DFT results

| crystal | space group | theory | result |
|---|---|---|---|
| SrNi₂Si₂ | Fddd, orthorhombic | DFT (r2SCAN) | electrons per atom (filled shells, Ni 3d) 8.9; band centre from the Fermi level (filled shells, Ni 3d) -2.50 eV; electrons per atom (filled shells, Si 3p) 3.2; band centre from the Fermi level (filled shells, Si 3p) -3.23 eV |
| MnCr₂Se₃S | Cm, monoclinic | DFT (r2SCAN) | nearest neighbours (Cr–S) 2.40 Å; nearest neighbours (Mn–S) 2.48 Å; nearest neighbours (Cr–Se) 2.50 Å |
| Rb2InGaBr6 | Fm-3m | r2SCAN+rVV10 | energy above hull 76 meV/atom; cohesive energy 2.94 eV/atom; density 4.08 g/cm³ |
| NiCu₂Au | I4/mmm, tetragonal | DFT (r2SCAN) | states at Fermi level with spin-orbit coupling 0.49 per eV per atom |
| ScMgPtCu | F4̄3m, cubic | DFT (r2SCAN) | states at Fermi level with spin-orbit coupling 0.51 per eV per atom; cohesive energy with spin-orbit coupling 4.39 eV/atom |
| SrSc₂In₃ | P4/mmm, tetragonal | DFT (r2SCAN) | unscreened plasma energy of free electrons 3.33 eV; least unscreened plasma energy over polarisations 2.13 eV; lowest plasmon 11.78 eV; plasmonic quality −ε1/ε2 at 633 nm 0.09; sunlight absorbed by an opaque piece 42 %; daylight through a 10 nm film 25 % |
| Ta₃Cr₈In | P3m1, trigonal | DFT (r2SCAN) | absorption of a small sphere in water (400 to 700 nm) 8.6 μm²/μm³; absorption of a small sphere in water (700 to 1350 nm) 3.4 μm²/μm³ |
| CoPt₂Zn₈ | Immm, orthorhombic | DFT (r2SCAN) | mean Bader basin volume (Co) 13.1 Å³; mean Bader basin volume (Pt) 20.6 Å³; mean Bader basin volume (Zn) 12.5 Å³ |
| PuMgBe2H8 | P-3 | hybrid DFT (HSE06) | calculated least direct gap 0.44 eV |
| RaMnS₃ | P6₃/mmc, hexagonal | hybrid DFT (HSE06) | calculated least direct gap 0.78 eV; calculated band gap with spin-orbit coupling 0.78 eV |
| SnGeOF2 | C2/m | r2SCAN+rVV10 | electron density of states mass 2.5 m_e; effective density of conduction states at 300 K 1e+20 per cm³; distance to the next conduction band 0.25 eV; hole mass 1.5 m_e; hole density of states mass 3.1 m_e; effective density of valence states at 300 K 1.4e+20 per cm³ |
| RbLaNb2O7 | P4/mmm | DFT (r2SCAN) | nearest neighbours (Nb–O) 1.77 Å; nearest neighbours (La–O) 2.69 Å; nearest neighbours (Rb–O) 3.14 Å |